Computed values

Calculations on the recoil ejection of GeCl from the surface of initially bare Ge(100), with buckled dimers (p(2×2)), then modified (added HCl: 3.1 per nm²) (kick along the outward normal to the group GeCl as a whole, which has 3 Ge-Ge bonds to the surface and whose Ge lies 2.03 Å below the highest atom, 1.28 nm² cell at 0 K, one trajectory after a recoil of 6.964 eV) with r²SCAN molecular dynamics yield a kinetic energy of the GeCl along the normal (at 161.39 fs) of 0.99 eV, a kinetic energy of the GeCl along the normal (at 200.99 fs) of 0.78 eV and a kinetic energy of the GeCl along the normal (at 247.19 fs) of 0.64 eV.
With r²SCAN molecular dynamics, we obtain for the recoil ejection of GeCl from the surface of Si0.5Ge0.5(100)-(2×1) with one H on each dimer atom, then H replaced by Cl at 6.5 per nm² (kick along the outward normal to the group GeCl as a whole, which has 3 Ge-Si bonds to the surface and whose Ge lies 2.09 Å below the highest atom, 1.22 nm² cell at 0 K, one trajectory after a recoil of 7.902 eV) a kinetic energy of the GeCl along the normal (at 163.43 fs) of 0.81 eV and a kinetic energy of the GeCl along the normal (at 211.13 fs) of 0.51 eV.